Computed values

compound & symmetry & case & theory & remark & result \\
\hline
SnPS$_3$ & No. 148 & - & r2SCAN+rVV10 & - & formation energy -0.43 eV per atom \\
SbB$_3$O$_6$ & No. 5 & - & DFT (PBEsol) & - & bulk modulus 51 GPa \\
ZnN$_6$ & No. 14 & -0.75% uniaxial strain along [010] & r2SCAN+D3(BJ)-ATM & doubtful: the cell isn't fully relaxed & energy relative to the unstrained cell 0.069 meV/atom; uniaxial stress, positive in tension -0.203 GPa \\
VSnGe$_2$ & No. 26 & - & HSE06 hybrid DFT & - & lowest optical phonon at the zone centre (negative if imaginary) -105.8 cm⁻¹ \\